Calculated properties

At the DFT-r2SCAN level, Na2RhGeO6 (R3, No. 146) shows a net magnetic moment of 0.00 μB/atom.
According to r2SCAN+rVV10, alpha-ThCl4 has a net magnetic moment of 0.00 μB/atom.
According to DFT-r2SCAN, Li2Ba2BeSi5O14 (P2_1, No. 4) has a net magnetic moment of 0.00 μB/atom.
According to r2SCAN+rVV10, CoRuP (P-62m) has a net magnetic moment of 0.51 μB/atom.